Calculated properties

Within DFT-r2SCAN, FeS4Ti2(110) surface [C2/m] (t_film = 9.5 Å) (remark: doubtful) is found to have a N(E) within ~0.2 eV of EF of 0.565 states/eV per atom.
N2TiZr(110) surface [P4/mmm] (t_film = 8.8 Å) was studied in BLYP, where its N(E) within ~0.2 eV of EF equals 0.460 states/eV per atom.
rock-salt hafnium nitride was studied in DFT-PBE, where its N(E) within ~0.2 eV of EF equals 0.295 states/eV per atom and its Fermi-surface average of vF equals 11.09 10⁵ m/s.
B2 RhY(110) surface (t_film = 7.2 Å) was studied in DFT-PBE, where its N(E) within ~0.2 eV of EF equals 0.644 states/eV per atom.
Ge2HfSi2Ti(110) surface [F222] (t_film = 4.3 Å) was studied in DFT-PBEsol, where its N(E) within ~0.2 eV of EF equals 0.500 states/eV per atom.
Within DFT-r2SCAN, As2LaRh2(100) surface [P4/nmm] (t_film = 8.7 Å) is found to have a N(E) within ~0.2 eV of EF of 0.440 states/eV per atom.
Within DFT-r2SCAN, H2LaNiSn(11-20) surface [P6_3/mmc] (t_film = 8.9 Å) is found to have a N(E) within ~0.2 eV of EF of 0.458 states/eV per atom.
GaNb4Se8(001) surface [F-43m] (t_film = 5.2 Å) was studied in DFT (LDA), where its N(E) within ~0.2 eV of EF equals 0.727 states/eV per atom.